With r²SCAN, we obtain for Pd3SbO8 (R-3m) a mean Bader basin volume (Pd) of 12.0 Å³, a mean Bader basin volume (Sb) of 9.7 Å³ and a mean Bader basin volume (O) of 14.5 Å³.
Calculations on Sr3PtP4 (Immm) with r²SCAN yield a mean Bader basin volume (Sr) of 19.6 Å³, a mean Bader basin volume (Pt) of 26.2 Å³ and a mean Bader basin volume (P) of 27.5 Å³.
Calculations on Eu(BH4)2 (Pbcn) with r²SCAN yield a mean Bader basin volume (Eu) of 19.8 Å³, a mean Bader basin volume (B) of 3.7 Å³ and a mean Bader basin volume (H) of 9.6 Å³.
With r²SCAN, we obtain for RaSc2(SeO3)4 (P-1) a mean Bader basin volume (Ra) of 29.5 Å³, a mean Bader basin volume (Sc) of 8.4 Å³, a mean Bader basin volume (Se) of 16.6 Å³ and a mean Bader basin volume (O) of 16.2 Å³.